First-principles data

| Compound | Symmetry | System | Method | Minimum interatomic distance r_min for W-W pairs [Å] | Minimum interatomic distance r_min for W-Al pairs [Å] | Minimum interatomic distance r_min for W-Ni pairs [Å] | Minimum interatomic distance r_min for Al-Al pairs [Å] | Minimum interatomic distance r_min for Al-Ni pairs [Å] | Minimum interatomic distance r_min for Ni-Ni pairs [Å] |
|---|---|---|---|---|---|---|---|---|---|
| intermetallic NiAl | #221 | randomly distributed W_Al substitutional defects, 6.1 per 100 lattice sites, or 12% of the Al sites | DFT-PBEsol | 2.49 | 2.78 | 2.40 | 2.77 | 2.31 | 2.64 |